ordered Sc₀.₃₇₅In₀.₃₇₅Al₀.₂₅N (P3m1, trigonal), Co dopant on an Al site (site 2 of 2), substituted fraction x = 1/4 / PET-OMat-S (machine-learned potential) / substitutional energy 4.4 eV
BaSi4O9 (P-6c2), Ge substituting for O (2-fold site), 1 in 18 / PBEsol+D3(BJ) (remark: doubtful: it includes the strain energy of another functional's geometry) / substitutional energy 8.5 eV
palladium platinum antimonide (PdPt₂Sb₂) (R3̄m, rhombohedral), Si dopant on a Sb site, substituted fraction x = 1/14 / PET-OMAD-S (machine-learned potential) / substitutional energy -0.5 eV
YSc₂ intermetallic (P3̄m1, trigonal), Zr dopant on an Y site, substituted fraction x = 1/9 / r²SCAN / substitutional energy 0.0 eV
Ag1 In3 P2 Te2 (P4̄m2, tetragonal), Sb dopant on an In site (next to 2 P and 2 Te), substituted fraction x = 1/12 / r2SCAN+rVV10 / substitutional energy 2.1 eV
perovskite potassium tantalate, Y dopant on a Ta site, substituted fraction x = 1/7 / r²SCAN / substitutional energy 3.8 eV
CdHg3Te4 (Amm2), Bi substituting for Hg (site 1 of 2), 1 in 12 / vdW-DF3-opt1 (remark: doubtful: it includes the strain energy of another functional's geometry) / substitutional energy 1.0 eV
potassium lead tin selenide (K₂PbSn₂Se₄) (C2/m, monoclinic), Ge dopant on a Sn site, substituted fraction x = 1/12 / GGA-PBEsol / substitutional energy 0.3 eV